DFT results

crystal, symmetry, case, theory, result
Ca4 Cl5 N1, #12, -, r²SCAN+rVV10, formation energy from the elements -2.4 eV/atom
Ti3InC2 MAX phase, -, -, r2SCAN, theoretical density 5.84 g cm⁻³; E_compound − E_competing phases -16 meV/atom; crystal binding energy relative to isolated atoms 6.16 eV/atom; DOS(EF) 0.28 per eV per atom
Ag2 S1, #63, -, r2SCAN, bulk modulus 35 GPa
Se1 Si1, #53, -, HSE06, calculated band-gap energy 1.1 eV
B2 Cr1 Ta2, #127, "(110) surface plane, no spin", r²SCAN+rVV10, γ_surf 4.3 J m⁻²
Zr2O, P312, -, PBEsol, formation energy from the elements -1.9 eV/atom
B16 Ta1 W15, #5, -, r2SCAN, volume 10 Å³ per atom
AgBSe2, I-42d, -, DD-RSH-CAM, calculated DD-RSH-CAM band gap 2.76 eV